First-principles data

PBE0@PBE predicts that a freestanding sheet of indium monoselenide has a valence band maximum below the vacuum level of 6.81 eV.

HSE06 predicts that a sheet of WS2 has a valence band maximum below the vacuum level of 6.07 eV.

LDA gives the (100) surface of barium calcium zirconium oxide (BaCaZr2O6) in Imm2 (thickness t = 11.7 Å) a valence band maximum below the vacuum level of 5.81 eV.

HSE06@PBE gives a sheet of InGaSe2 in R3m (2 layers) (remark: doubtful) a valence band maximum below the vacuum level of 5.76 eV.

rVV10 gives a sheet of tetradymite-type Sb2SeTe2 in R-3m (2 layers) a valence band maximum below the vacuum level of 5.05 eV.

PBEsol predicts that the (001) surface of sodium thioarsenate in P-421c (thickness t = 7.2 Å) has a valence band maximum below the vacuum level of 6.22 eV.

PBE+D3(BJ) predicts that a freestanding sheet of In2SeS in P21/m (1L) has a valence band maximum below the vacuum level of 5.59 eV.

HSE06@PBE predicts that a sheet of Bi2S3 in R-3m (2 layers) has a valence band maximum below the vacuum level of 6.40 eV.